First-principles data

Within r²SCAN with HSE06 band edges, Ti on Zr's site in ZrO2 (Pca21) (remark: this method missed its lab check on levels) is found to have a ZPL energy for hole capture by the -1 charge state of 4.02 eV, a reorganization energy for hole capture by the q = -1 defect of 0.90 eV, an average phonon energy ⟨ħω⟩ for hole trapping at a defect of charge -1 of 72 meV, a HR factor S, lower limit (h⁺ capture, charge state -1) of 12.5, a classical activation energy for non-radiative capture of a hole by the defect with charge -1 of 2.69 eV and an emission FWHM at 300 K for hole capture in charge state -1 of 0.64 eV.

A Zn atom (with a share of the trapped electrons; neighbours O at 1.91 and 2.03 Å; nearest metal Ga at 2.51 Å; 1.72 Å from the defect) at an O vacancy (charge 0; the missing O was bonded to 2 In, 1 Ga and 1 Zn; nearest metals Ga at 1.6 Å, Zn at 1.7 Å, In at 2.5 Å, In at 3.2 Å and Ga at 3.8 Å) in amorphous InGaZnO4 of low density (5.24 g/cm³) was studied in HSE06 ΔSCF on r²SCAN geometries (remark: not checked against measurements; a learned potential made the glass), where its XPS chemical shift ΔE_b of the Zn 2p level relative to its mean in the defect-free film equals 0.07 eV.

Ca-doped, O-deficient tetragonal HfO2 (P42/nmc) with Ca on 6.25% of cation sites and compensating vacancies on 3.12% of O sites (Hf30Ca2O62 SQS supercell, one configuration, matched to the polar phase's (001) plane at 0% biaxial strain, own lowest-energy orientation) was studied in r²SCAN+rVV10 (remark: not checked against measurements; the tetragonal cell is distorted, and is tetragonal only on average), where its shortest cell edge in the pseudocubic setting equals 5.023 angstrom, its b_pc (a_pc ≤ b_pc ≤ c_pc) equals 5.079 angstrom and its largest pseudocubic lattice parameter equals 5.241 angstrom.

Within PBEsol ΔSCF on r²SCAN+rVV10 geometries, a surface W atom (bonded to H and 10 W; level with the adsorbate-free surface's top heavy atom; one of 2 alike) beside reacted SiHMe3 (split into C3H9Si (on W) and H (on W)) on bare W(110) slab (adsorbed at a surface density of 0.88 × 10¹⁴ per cm²) (remark: its lab check passed, but had no case like this; other products may be lower) is found to have a W 4f7/2 BE (vs. E_F, one-point calibration to experiment) of 31.20 eV and a XPS chemical shift of W 4f7/2 from the substrate component of -0.19 eV.

MoCl5* → MoCl4* + Cl* on Mo(110) precovered with 10.7 Si/nm² (in-plane cell area 1.12 nm²) was studied in rev-vdW-DF2 (remark: this method missed its lab check on clean surfaces' barriers; an adsorbed state may be short-lived; it may split as it lands; no saddle, as the path falls straight to the products), where its E_max(proposed path) − E(adsorbed reactant) equals 0.03 eV.

Within r²SCAN+rVV10, polar orthorhombic (Pca21) ZrO2 with Nb on 3.12% of the cation sites and N on 1.56% of the anion sites (cell and ions relaxed to zero stress, single Zr31NbO63N SQS cell) is found to have an effective coordination number of nitrogen of 3.3 and a mean interatomic distance from N to its bonded neighbors of 2.090 angstrom.

Within PBE0-D3(BJ)/SMD//B3LYP-D4, HF-assisted hydrolysis of the Si–O bond in Si(CH3)(OH)2-OSiH3 (a low-k organosilicate cluster model) in aqueous solution (associative alternative to the lowest reaction path identified, at 1 M etchant with 3 more explicit waters) (remark: this method missed its lab check) is found to have a free energy of activation ΔG_act (25 °C, max. rise from reactants or any prior minimum) of 101.7 kJ/mol.

Al-site P at the [1-10] symmetric tilt Σ3 (111) grain boundary in CsCl-type RhAl (replacing the least crowded aluminum atom, one solute atom for every 0.61 nm²) was studied in r2SCAN meta-GGA (remark: not checked against measurements), where its E_seg relative to a substitutional site in bulk RhAl (negative if bound) equals -1.44 eV.

A complex of a vacant zinc site and zinc-site magnesium in wurtzite ZnO (P6_3mc, No. 186) (charge 0, spin 1, about C1 symmetry, nucleus: Zn with 4 O at 1.94 to 2.00 Å, 3.97 Å from the atom with the most spin) was studied in PBEsol on HSE06 geometries, where its ⁶⁷Zn quadrupolar coupling constant C_Q equals 11.4 MHz and its Voronoi spin population of the atom equals 0.017 electrons.

A complex of an oxygen self-interstitial and aluminum-site gallium in alpha-Al2O3 (q = 0) was studied in r2SCAN meta-GGA, where its atoms-in-molecules (AIM) charge of one oxygen atom 1.2 Å from the defect's center equals -0.84 e, its atoms-in-molecules (AIM) charge of one oxygen atom 1.3 Å from the defect's center equals -0.89 e, its atoms-in-molecules (AIM) charge of one oxygen atom 1.9 Å from the defect's center equals -1.60 e, its atoms-in-molecules (AIM) charge of one oxygen atom 2.0 Å from the defect's center equals -1.57 e, its mean Bader charge per atom for 2 Al atoms lying 2.1 Å from the defect center equals 2.52 e and its atoms-in-molecules (AIM) charge of one oxygen atom 2.2 Å from the defect's center equals -1.60 e.

Within HSE06 on r²SCAN geometries, an O atom (bonded to 3 In at 2.07 to 2.15 Å) in amorphous In-Zn oxide (In:Zn = 5:1) (defect-free, quenched sample 2) (remark: such values missed their lab check; a learned potential made the glass) is found to have a ¹⁷O quadrupole coupling constant (C_Q) of 2.06 MHz.

NiSi deposition on NiSi(111) (Ni/Si termination) by thermal ALD cycles of NiCl2(tmeda)–SiHCl3–H2 (doses: 10 Pa for 2 s then 100 Pa for 10 s then 100 Pa for 10 s, with 5 s purges, tmeda: tetramethylethylenediamine) was studied in a mean-field microkinetic model on RPBE//rev-vdW-DF2 (worse than guessing on published processes) (remark: this model missed its lab check; growth from the precursor alone may be false; the model has no sink for the precursor's carbon, so any that stays limits growth; some by-products' volatility is assumed; the precursor may be bound too weakly, as this method favours another spin; no growth of NiSi; that may be false, as this functional puts deposition too far uphill), where its net Ni growth per cycle at 100 °C equals 0.00 atoms/nm² and its net Si growth per cycle at 100 °C equals 0.00 atoms/nm².

An In atom (bonded to 5 O at 2.10 to 2.41 Å) in a-In–Ga–Zn–O with cation ratio In:Ga:Zn = 4:2:3 (melt-quench model no. 2, without defects) was studied in LAK on r²SCAN geometries (remark: such values missed their lab check, which had only other elements; a learned potential made the glass; the sign means little, as η is near 1), where its ¹¹⁵In nuclear quadrupole coupling constant (C_Q) equals 256 MHz.

the gas-phase reaction Mo(EtCp)2H2 + H2 → Mo(EtCp)H3 + EtCpH was studied in PBE0-D3(BJ), where its absolute wavenumber of the transition state's imaginary normal mode equals 1746 cm⁻¹, its R(H-H) at the transition state, bond breaking equals 1.134 angstrom, its transition-state Mo-C bond length (bond being broken) equals 3.038 angstrom, its C···H separation in the TS structure for the nascent bond equals 1.332 angstrom and its Mo···H separation in the TS structure for the nascent bond equals 1.793 angstrom.

A complex of nitrogen-site oxygen and aluminum-site lithium in 2H-AlN (lowest-energy configuration for each charge state) was studied in DD-r²SCAN (remark: the spin is unsure; not checked against measurements), where its defect relaxation volume in charge state +1 at E_F = E_VBM equals 2.8 Å^3, its relaxation volume of the defect with charge +1, electron chemical potential at the CBM equals 9.9 Å^3, its dE_f/dε_∥ ((001) biaxial strain, tension positive, charge state +1, E_F = E_VBM) equals 20 meV/%, its strain sensitivity of the defect formation energy under [100] uniaxial tensile stress, signed minimum over orientations (q = +1, Fermi level at VBM) equals -6 meV/% and its strain coefficient of the formation energy (tension positive) for uniaxial loading along [100] with free lateral relaxation, most positive over orientations, charge +1, Fermi level at E_V equals 33 meV/%.

An O atom (bonded to 1 In and 2 Ga; 2.78 Å from the defect) at an O vacancy holding one H (charge -1; as H on metal; the missing O was bonded to 1 Ga and 2 Zn; nearest metals Ga at 1.8 Å, Zn at 2.0 Å, Zn at 2.6 Å, Zn at 3.2 Å and Zn at 3.7 Å) in a-In–Ga–Zn–O with cation ratio In:Ga:Zn = 1:1:2 was studied in HSE06 on r²SCAN geometries (remark: such values missed their lab check; a learned potential made the glass; it may ionize in a larger cell; metals trap two of the electrons, and in HSE06 such forms are almost never as stable as charge +1; includes a lasting rearrangement of the glass), where its ¹⁷O quadrupole coupling constant (C_Q) equals 6.06 MHz.

Within RPBE, a 6-atom Rh cluster on Ta(110) (unreacted with the surface) (remark: the same calculation in r2SCAN+rVV10 missed its lab check) is found to have an energy of the heaped or upright form less the flat-lying form of 3.30 eV.

Within ωB97M-V//PBE0-D3(BJ), gaseous [Mo(NMe2)4]2 is found to have a ground-state multiplicity of 1.

Within PBEsol on rescaled RPBE geometries, N bound to a monovacancy in hexagonal Co (P6_3/mmc, No. 194) (ferromagnetic, N with 5 Co neighbors) (remark: not checked against measurements) is found to have a ZPE-uncorrected E_bind(N_i–vacancy) with attraction taken as positive of 0.54 eV and a ZPE-corrected binding energy E_b between interstitial N and the vacancy (RPBE ZPE, positive when binding is favourable) of 0.55 eV.

Within LAK on r²SCAN geometries, an H that isn't a hydroxyl's at an O vacancy holding one H (charge 0; with one electron trapped on metals) in a-In–Ga–Zn–O with cation ratio In:Ga:Zn = 2:1:1 (remark: not checked against measurements; a learned potential made the glass; such forms are almost never the stable ones; some sites may ionize in a larger cell; some sites ionize in HSE06) is found to have an A_iso(¹H) (avg. of 4 sites) of 79 MHz, an A_iso(¹H) (min. of 4 sites) of 9 MHz, a ¹H isotropic hyperfine parameter (upper end of the range over 4 sites) of 215 MHz and a ¹H isotropic HFCC std. dev. (1σ, 4 sites) of 96 MHz.

Al-terminated θ-CuAl2(001) with a flat, clean surface (144 Å² surface cell) was studied in r2SCAN meta-GGA, where its surface interlayer relaxation Δd_12/d_0 (negative for contraction) equals -19.9 %.

the elementary step CHCHCHO* + O* → CHCHCO* + OH* on Cu(111) was studied in harmonic transition-state theory on RPBE//rev-vdW-DF2, where its log10(k_f/s⁻¹) at 200 °C, per site at unit coverages equals -0.1, its log10(k_f/s⁻¹) at 300 °C, per site at unit coverages equals 2.2, its log10(k_f/s⁻¹) at 400 °C, per site at unit coverages equals 3.8 and its log10 of the reverse rate coefficient in s⁻¹ per surface site at 300 °C, for unit coverages of the reacting species equals 0.7.

The reaction HF(g) → HF(surface, split or whole) on (-111) surface of monoclinic HfO2, bare at first, then loaded with 10.7 HF per nm² (surface area of 1.31 nm² per cell) was studied in r²SCAN+rVV10 (remark: not checked against measurements; a rebuilt layer, which a real surface needn't reach), where its ΔE_r averaged over coverage from 0 to this value equals -1.53 eV and its average reaction energy from 6.9 per nm² to this coverage equals -0.86 eV.

Within r²SCAN with semicore states, a Zn atom (bonded to 4 O at 1.89 to 2.42 Å) in a-In–Ga–Zn–O with cation ratio In:Ga:Zn = 1:1:4 (melt-quench model no. 4, without defects) (remark: such values missed their lab check; a learned potential made the glass) is found to have a ⁶⁷Zn C_Q of 43.0 MHz.